Formula	Case	Theory	Remark	Surface formation energy (mean of both faces) [J m⁻²]	E − E(bulk monoclinic P21/c) [meV per cation]	Vacuum-level difference ΔE_vac between the two sides (absolute value) [eV]
slab model of the monoclinic HfO2 (001) surface (P21/c, free-standing, 6 cation layers)	in-plane lattice: relaxed, reference area: as cut, surfaces: bare	HSE06 on r2SCAN+rVV10 geometries	not checked against measurements	1.40	383.2	0.00